Simulation summary

Ho14Si4As13 [P-3m1], face: (0 1 10), element: Si by r2SCAN -> surface energy of the lowest termination of (0 1 10) 0.74 J/m², work function of the lowest termination of (0 1 10) 3.92 eV, share of Si in (0 1 10) as seen from above 12 %